Au4PdSc [C2/m, No. 12] by r2SCAN => lattice parameter a 5.079 Å, lattice parameter b 8.717 Å, c-axis length 5.051 Å, ρ 15.07 g/cm³, average nearest-neighbor distance 2.822 Å, ∠(a, c) of the conventional cell 112.3 degrees